First-principles data

Calculations on the (010) surface of TaNi₃ [Pmmn] (outermost layer half a layer of Ni, subsurface TaNi) with r2SCAN yield an out-of-plane displacement of outer nickel atoms (positive away from the slab centre) of -0.21 Å.
With r2SCAN+rVV10 with HSE06 band edges, we obtain for a S monovacancy (VS) in AgInTeS [Cc] an unpaired-electron count n_unp at a net charge of 0 of 0.00 and an unpaired-electron count n_unp at a net charge of -1 of 1.
With r2SCAN+rVV10, we obtain for Au₃F₈ [P2₁/c] a net μ_spin (SOC) of 0.93 μB per formula unit.
With HSE06, we obtain for a vacancy–Zr defect pair (VO–ZrSi) in low quartz (SiO₂) a metastable (+/0) charge transition level above the VBM of 2.69 eV and a metastable (+/0) charge transition level below the CBM of 5.09 eV.
Calculations on a random alloy of HfₓTi₁₋ₓS₃ (x = 0.9) [P2₁/m] with HSE06 yield a calculated Eg of 1.87 eV.
Calculations on a Ni-on-Na substitution (NiNa) in Na₃BP₂ [P2₁/c] (4e site (0.26, 0.71, 0.18)) with r2SCAN with HSE06 band edges yield a PL FWHM (300 K, hole capture, initial charge -1) of 0.36 eV.
With r2SCAN with HSE06 band edges, we obtain for a K monovacancy (VK) in KAgO [I4/mmm] (at the chemical potential limit most favorable to the defect) (remark: further charges may be stable) a defect formation energy at mid-gap of 1.44 eV.
With HSE06, we obtain for PdBrCl3 [P1] a calculated monolayer bandgap Eg of 1.72 eV.